Simulation summary

Al6 Cr1 Lu17 O36 in P1, triclinic by HSE -> calculated band gap 4.6 eV
Ca1 O4 Sr1 in C2, monoclinic by r²SCAN -> density 3.83 g/cc, ΔE vs. competing phases 13 meV atom⁻¹, crystal binding energy relative to isolated atoms 4.64 eV per atom